We ran DFT (PBEsol) on TaMo3Rh2Co2 (space group Fmm2, no. 42) and found that its formation energy per atom is -0.1 eV/atom.
When Zr2VSi2 (space group P4/mbm, no. 127) is calculated with PET-OMAD-S (machine-learned potential), the formation energy per atom is -0.8 eV/atom.
When Hf3Ti3Ir2 (space group R32, no. 155) is calculated with r2SCAN+rVV10, the formation energy per atom is -0.5 eV/atom.
We ran r2SCAN meta-GGA on In3Al2BSb6 (space group P3m1, no. 156) and found that its formation energy per atom is 0.0 eV/atom.